Crystal & Case & Theory & Remark & TS energy (relative to the isolated molecule and bare glass) [eV] \\
\hline
Si$_{4}$O$_{5}$N$_{2}$ glass & reaction Si-N + H2O → Si-OH + H-N of one molecule with one Si-N bond, mean of representative bonds, n = 3 & r²SCAN+rVV10 & barely checked against measurements; a learned potential made the glass; probably about 0.2 eV too low, to judge by coupled cluster on molecules; at some sites the attacked bond doesn't fully break; at some sites a higher saddle may lie on the way & 1.34 \\